Calculated properties

HSE gives BaB₃N₃F₂ (space group P1̄) a theoretical smallest direct gap of 5.91 eV and a theoretical electronic band gap Eg with SOC included of 5.72 eV.
r2SCAN+U gives NiSnO₃ (space group R3̄) a theoretical smallest direct gap of 2.46 eV and a theoretical electronic band gap Eg with SOC included of 2.43 eV.